Relaxed structures from a DFT study of Cu on Ge's site in Ge (Fd-3m); at the measured lattice

They can include metastable forms, forms that only their symmetry keeps from distorting, and reference structures, such as a clean host or a free molecule. Many lattices were held, and may come from another functional. Learned potentials proposed many of the starting structures, and made any amorphous part.

A supercell with the defect (1 Cu and 215 Ge atoms, net moment 1 μB), relaxed in HSE06:
216
Lattice="-16.9712 0.0001 0 -0.0001 16.9732 0 0 0 -16.9735" pbc="T T T"
Ge -16.291 11.992 -16.399
Ge -16.269 0.708 -16.269
Ge -10.609 0.705 -16.267
Ge -4.952 0.71 -16.265
Ge -13.441 3.538 -16.266
Ge -7.786 3.529 -16.263
Ge -2.124 3.542 -16.264
Ge -4.967 6.348 -16.259
Ge -16.278 6.387 -16.256
Ge -10.604 6.363 -16.265
Ge -13.434 9.185 -16.269
Ge -7.773 9.191 -16.264
Ge -2.064 9.252 -16.326
Ge -10.606 12.018 -16.269
Ge -4.929 12.009 -16.258
Ge -7.776 14.846 -16.266
Ge -13.426 14.861 -16.271
Ge -2.13 14.851 -16.27
Ge -12.025 2.12 -14.854
Ge -0.708 2.125 -14.854
Ge -14.857 4.958 -14.857
Ge -12.017 7.777 -14.85
Ge -0.768 7.778 -14.861
Ge -3.539 10.548 -14.862
Ge -14.898 10.599 -14.907
Ge -9.189 10.607 -14.854
Ge -12.027 13.431 -14.861
Ge -6.356 13.43 -14.857
Ge -0.718 13.388 -14.908
Ge -14.856 16.26 -14.861
Ge -9.195 16.262 -14.854
Ge -3.538 16.27 -14.85
Ge -6.368 2.12 -14.848
Ge -9.194 4.947 -14.848
Ge -3.543 4.947 -14.844
Ge -6.368 7.773 -14.844
Ge -16.288 9.181 -13.466
Ge -13.459 12.018 -13.464
Ge -2.135 11.997 -13.466
Ge -16.268 14.827 -13.464
Ge -13.44 0.705 -13.438
Ge -7.78 0.703 -13.436
Ge -2.123 0.71 -13.437
Ge -16.269 3.541 -13.437
Ge -10.612 3.535 -13.436
Ge -4.953 3.531 -13.432
Ge -2.124 6.349 -13.425
Ge -13.44 6.367 -13.439
Ge -7.784 6.362 -13.432
Ge -10.604 9.192 -13.436
Ge -4.967 9.191 -13.425
Ge -7.775 12.018 -13.437
Ge -10.609 14.848 -13.438
Ge -4.948 14.847 -13.439
Ge -14.855 2.122 -12.027
Ge -9.195 2.12 -12.024
Ge -3.538 2.121 -12.017
Ge -0.713 4.944 -12.014
Ge -12.026 4.951 -12.024
Ge -6.364 4.951 -12.02
Ge -14.86 7.786 -12.036
Ge -9.193 7.777 -12.017
Ge -3.54 7.775 -12.024
Ge -12.035 10.6 -12.038
Ge -6.372 10.602 -12.014
Ge -0.71 10.605 -12.038
Ge -14.862 13.425 -12.035
Ge -9.193 13.432 -12.027
Ge -3.529 13.427 -12.036
Ge -12.025 16.262 -12.028
Ge -6.364 16.262 -12.024
Ge -0.715 16.252 -12.039
Ge -16.263 0.701 -10.614
Ge -10.609 0.706 -10.609
Ge -4.95 0.702 -10.606
Ge -13.439 3.536 -10.608
Ge -7.779 3.535 -10.607
Ge -2.122 3.533 -10.6
Ge -16.269 6.368 -10.613
Ge -10.612 6.365 -10.605
Ge -4.95 6.365 -10.602
Ge -13.445 9.193 -10.612
Ge -7.781 9.193 -10.599
Ge -2.123 9.192 -10.615
Ge -16.273 12.014 -10.612
Ge -10.613 12.024 -10.614
Ge -4.947 12.018 -10.613
Ge -13.44 14.847 -10.615
Ge -7.778 14.848 -10.609
Ge -2.122 14.843 -10.612
Ge -12.024 2.122 -9.196
Ge -6.363 2.122 -9.192
Ge -0.713 2.12 -9.194
Ge -14.854 4.957 -9.198
Ge -9.193 4.952 -9.192
Ge -3.536 4.953 -9.188
Ge -12.026 7.782 -9.194
Ge -6.362 7.779 -9.188
Ge -0.708 7.784 -9.196
Ge -14.853 10.609 -9.194
Ge -9.195 10.603 -9.194
Ge -3.53 10.608 -9.196
Ge -12.026 13.434 -9.199
Ge -6.358 13.433 -9.198
Ge -0.707 13.434 -9.194
Ge -14.853 16.261 -9.199
Ge -9.193 16.263 -9.196
Ge -3.534 16.262 -9.194
Ge -13.436 0.706 -7.783
Ge -7.778 0.707 -7.779
Ge -2.12 0.707 -7.78
Ge -16.263 3.543 -7.778
Ge -10.608 3.537 -7.779
Ge -4.948 3.538 -7.775
Ge -13.44 6.367 -7.777
Ge -7.777 6.367 -7.775
Ge -2.119 6.372 -7.772
Ge -16.269 9.196 -7.775
Ge -10.607 9.195 -7.78
Ge -4.943 9.196 -7.772
Ge -13.439 12.022 -7.779
Ge -7.772 12.024 -7.778
Ge -2.119 12.018 -7.775
Ge -16.265 14.848 -7.779
Ge -4.948 14.847 -7.777
Ge -10.609 14.851 -7.783
Ge -14.851 2.125 -6.37
Ge -9.191 2.123 -6.364
Ge -3.534 2.123 -6.364
Ge -12.023 4.955 -6.365
Ge -6.361 4.954 -6.361
Ge -0.71 4.964 -6.353
Ge -14.853 7.785 -6.359
Ge -9.191 7.781 -6.364
Ge -3.527 7.788 -6.35
Ge -12.015 10.611 -6.371
Ge -6.352 10.606 -6.354
Ge -0.702 10.614 -6.352
Ge -14.851 13.436 -6.363
Ge -9.19 13.436 -6.37
Ge -3.531 13.434 -6.359
Ge -12.022 16.266 -6.369
Ge -6.36 16.265 -6.365
Ge -0.705 16.272 -6.371
Ge -16.264 0.711 -4.955
Ge -10.608 0.707 -4.953
Ge -13.435 3.537 -4.954
Ge -13.423 9.197 -4.96
Ge -10.603 12.023 -4.955
Ge -13.436 14.852 -4.952
Ge -7.779 14.852 -4.954
Ge -2.119 14.863 -4.959
Ge -4.949 0.71 -4.949
Ge -7.776 3.538 -4.948
Ge -2.121 3.541 -4.943
Ge -16.263 6.388 -4.922
Ge -10.605 6.366 -4.949
Ge -4.944 6.371 -4.942
Ge -7.773 9.194 -4.943
Ge -2.11 9.206 -4.921
Ge -16.259 12.029 -4.936
Ge -4.93 12.024 -4.923
Ge -12.019 2.126 -3.538
Ge -6.36 2.126 -3.534
Ge -0.705 2.123 -3.536
Ge -14.851 4.951 -3.533
Ge -9.189 4.955 -3.534
Ge -3.527 4.963 -3.526
Ge -12.023 7.782 -3.536
Ge -6.353 7.788 -3.526
Ge -0.692 7.828 -3.476
Ge -14.842 10.597 -3.537
Ge -9.192 10.611 -3.536
Ge -3.491 10.626 -3.479
Ge -12.011 13.442 -3.544
Ge -6.365 13.436 -3.533
Ge -0.72 13.444 -3.535
Ge -14.845 16.276 -3.544
Ge -9.189 16.269 -3.538
Ge -3.533 16.265 -3.536
Ge -13.434 0.711 -2.125
Ge -7.779 0.711 -2.124
Ge -2.122 0.707 -2.119
Ge -16.269 3.539 -2.117
Ge -10.604 3.536 -2.124
Ge -4.948 3.543 -2.117
Ge -13.433 6.361 -2.123
Ge -7.772 6.366 -2.117
Ge -2.126 6.392 -2.096
Ge -10.607 9.194 -2.119
Ge -4.923 9.19 -2.098
Ge -13.427 12.03 -2.138
Ge -7.776 12.018 -2.117
Ge -16.256 14.859 -2.138
Ge -10.603 14.854 -2.125
Ge -4.954 14.854 -2.123
Ge -16.259 9.301 -2.045
Ge -2.021 12.024 -2.046
Ge -14.85 2.123 -0.71
Ge -9.195 2.119 -0.703
Ge -3.534 2.124 -0.707
Ge -12.018 4.949 -0.704
Ge -6.374 4.941 -0.7
Ge -0.707 4.96 -0.704
Ge -14.86 7.786 -0.718
Ge -9.19 7.781 -0.707
Ge -12.028 10.611 -0.712
Ge -6.356 10.608 -0.705
Cu -0.745 10.569 -0.7
Ge -14.841 13.446 -0.722
Ge -9.192 13.438 -0.71
Ge -3.531 13.427 -0.719
Ge -12.017 16.271 -0.715
Ge -6.366 16.269 -0.704
Ge -0.705 16.259 -0.713
Ge -3.539 7.778 -0.645

A supercell with the defect (1 Cu and 215 Ge atoms, net moment 3 μB), relaxed in HSE06:
216
Lattice="-16.9712 0.0001 0 -0.0001 16.9732 0 0 0 -16.9735" pbc="T T T"
Ge -16.267 0.704 -16.266
Ge -10.609 0.706 -16.267
Ge -4.949 0.707 -16.266
Ge -13.438 3.534 -16.266
Ge -7.775 3.539 -16.268
Ge -2.12 3.538 -16.268
Ge -16.26 6.37 -16.269
Ge -10.607 6.366 -16.266
Ge -4.942 6.373 -16.27
Ge -13.444 9.194 -16.265
Ge -7.777 9.196 -16.268
Ge -2.072 9.243 -16.317
Ge -16.316 11.971 -16.292
Ge -10.61 12.019 -16.266
Ge -4.945 12.027 -16.269
Ge -13.439 14.848 -16.264
Ge -7.781 14.849 -16.266
Ge -2.121 14.843 -16.265
Ge -12.02 2.123 -14.852
Ge -6.362 2.125 -14.853
Ge -0.706 2.123 -14.854
Ge -14.849 4.952 -14.853
Ge -9.19 4.953 -14.853
Ge -3.531 4.957 -14.857
Ge -12.023 7.782 -14.854
Ge -6.358 7.784 -14.857
Ge -0.705 7.798 -14.87
Ge -14.856 10.622 -14.858
Ge -9.192 10.609 -14.854
Ge -3.517 10.61 -14.87
Ge -12.023 13.436 -14.852
Ge -6.363 13.437 -14.853
Ge -0.694 13.431 -14.858
Ge -14.851 16.265 -14.852
Ge -9.192 16.268 -14.852
Ge -3.534 16.265 -14.854
Ge -13.436 0.707 -13.436
Ge -7.778 0.708 -13.438
Ge -2.122 0.707 -13.438
Ge -16.265 3.536 -13.438
Ge -10.606 3.537 -13.438
Ge -4.948 3.54 -13.44
Ge -13.437 6.366 -13.438
Ge -7.775 6.367 -13.44
Ge -2.118 6.373 -13.446
Ge -16.259 9.196 -13.443
Ge -10.607 9.193 -13.438
Ge -4.942 9.197 -13.446
Ge -13.434 12.025 -13.432
Ge -7.778 12.022 -13.438
Ge -2.119 12.028 -13.443
Ge -4.949 14.85 -13.438
Ge -16.262 14.853 -13.432
Ge -10.607 14.851 -13.436
Ge -14.851 2.123 -12.023
Ge -9.192 2.123 -12.023
Ge -3.535 2.125 -12.025
Ge -12.02 4.952 -12.024
Ge -6.361 4.953 -12.025
Ge -0.705 4.956 -12.028
Ge -14.85 7.781 -12.024
Ge -9.189 7.781 -12.025
Ge -3.531 7.784 -12.029
Ge -12.018 10.605 -12.021
Ge -6.359 10.61 -12.028
Ge -0.706 10.61 -12.029
Ge -14.851 13.436 -12.02
Ge -9.192 13.436 -12.023
Ge -3.535 13.437 -12.024
Ge -12.023 16.265 -12.022
Ge -6.363 16.267 -12.024
Ge -0.711 16.269 -12.021
Ge -16.262 0.706 -10.604
Ge -10.608 0.707 -10.607
Ge -4.949 0.708 -10.609
Ge -13.435 3.536 -10.608
Ge -7.778 3.537 -10.609
Ge -2.12 3.539 -10.612
Ge -16.265 6.366 -10.609
Ge -10.606 6.366 -10.609
Ge -4.948 6.367 -10.613
Ge -13.438 9.194 -10.606
Ge -7.775 9.195 -10.612
Ge -2.12 9.196 -10.611
Ge -16.267 12.02 -10.607
Ge -10.608 12.025 -10.604
Ge -4.949 12.022 -10.609
Ge -2.122 14.849 -10.607
Ge -13.437 14.851 -10.604
Ge -7.779 14.852 -10.608
Ge -12.023 2.121 -9.192
Ge -6.363 2.122 -9.195
Ge -0.711 2.124 -9.196
Ge -14.851 4.951 -9.194
Ge -9.192 4.951 -9.194
Ge -3.535 4.953 -9.198
Ge -12.02 7.78 -9.194
Ge -6.362 7.78 -9.198
Ge -0.706 7.782 -9.195
Ge -14.851 10.609 -9.192
Ge -9.19 10.604 -9.196
Ge -3.533 10.609 -9.195
Ge -12.024 13.435 -9.189
Ge -6.364 13.436 -9.195
Ge -0.707 13.436 -9.192
Ge -14.852 16.264 -9.189
Ge -9.194 16.264 -9.192
Ge -3.535 16.267 -9.194
Ge -13.437 0.704 -7.776
Ge -7.779 0.707 -7.779
Ge -2.121 0.705 -7.778
Ge -16.262 3.532 -7.778
Ge -10.608 3.535 -7.779
Ge -4.949 3.537 -7.781
Ge -13.436 6.364 -7.779
Ge -7.778 6.366 -7.781
Ge -2.122 6.365 -7.78
Ge -16.268 9.194 -7.776
Ge -10.609 9.195 -7.778
Ge -4.95 9.193 -7.78
Ge -13.441 12.021 -7.773
Ge -7.783 12.025 -7.778
Ge -2.121 12.019 -7.776
Ge -16.266 14.846 -7.773
Ge -10.61 14.85 -7.776
Ge -4.951 14.851 -7.779
Ge -14.852 2.118 -6.362
Ge -9.194 2.121 -6.363
Ge -3.535 2.122 -6.366
Ge -0.711 4.949 -6.367
Ge -12.023 4.95 -6.363
Ge -6.363 4.952 -6.366
Ge -14.851 7.781 -6.363
Ge -9.192 7.78 -6.366
Ge -3.534 7.781 -6.364
Ge -12.024 10.607 -6.362
Ge -6.366 10.605 -6.367
Ge -0.707 10.608 -6.358
Ge -14.856 13.432 -6.355
Ge -9.196 13.435 -6.362
Ge -3.535 13.436 -6.363
Ge -12.025 16.263 -6.361
Ge -6.365 16.265 -6.363
Ge -0.709 16.263 -6.362
Ge -4.951 0.706 -4.95
Ge -7.779 3.536 -4.951
Ge -16.262 6.361 -4.952
Ge -10.608 6.364 -4.95
Ge -4.954 12.025 -4.952
Ge -16.266 0.701 -4.945
Ge -10.61 0.704 -4.949
Ge -13.437 3.532 -4.949
Ge -2.122 3.534 -4.948
Ge -4.95 6.365 -4.95
Ge -13.441 9.193 -4.946
Ge -7.781 9.194 -4.948
Ge -2.123 9.193 -4.943
Ge -16.269 12.018 -4.932
Ge -10.613 12.021 -4.945
Ge -13.44 14.847 -4.946
Ge -2.123 14.847 -4.946
Ge -7.783 14.85 -4.949
Ge -12.024 2.118 -3.533
Ge -6.364 2.122 -3.534
Ge -0.707 2.119 -3.535
Ge -14.851 4.949 -3.534
Ge -9.192 4.951 -3.534
Ge -3.535 4.951 -3.536
Ge -12.023 7.781 -3.535
Ge -6.363 7.78 -3.536
Ge -0.697 7.785 -3.531
Ge -14.872 10.586 -3.513
Ge -9.195 10.608 -3.535
Ge -3.53 10.619 -3.53
Ge -12.031 13.432 -3.529
Ge -6.366 13.435 -3.534
Ge -0.729 13.415 -3.513
Ge -14.856 16.257 -3.529
Ge -9.196 16.263 -3.533
Ge -3.535 16.264 -3.535
Ge -13.44 0.702 -2.119
Ge -7.782 0.707 -2.123
Ge -2.121 0.703 -2.118
Ge -16.268 3.534 -2.119
Ge -10.608 3.533 -2.123
Ge -4.949 3.536 -2.121
Ge -13.434 6.361 -2.124
Ge -7.779 6.366 -2.121
Ge -2.119 6.37 -2.127
Ge -16.319 9.219 -2.07
Ge -10.611 9.194 -2.118
Ge -4.945 9.196 -2.127
Ge -13.455 12.018 -2.116
Ge -7.78 12.019 -2.119
Ge -2.096 11.968 -2.07
Ge -16.269 14.833 -2.116
Ge -10.613 14.847 -2.119
Ge -4.954 14.853 -2.124
Ge -14.851 2.12 -0.707
Ge -9.191 2.123 -0.703
Ge -3.533 2.123 -0.708
Ge -12.019 4.949 -0.703
Ge -6.36 4.955 -0.71
Ge -0.707 4.956 -0.709
Ge -14.858 7.788 -0.719
Ge -9.192 7.782 -0.708
Ge -3.518 7.797 -0.71
Ge -12.029 10.609 -0.708
Ge -6.358 10.609 -0.709
Cu -0.692 10.623 -0.717
Ge -14.872 13.415 -0.683
Ge -9.195 13.436 -0.707
Ge -3.527 13.429 -0.719
Ge -12.024 16.264 -0.705
Ge -6.366 16.268 -0.703
Ge -0.707 16.259 -0.708
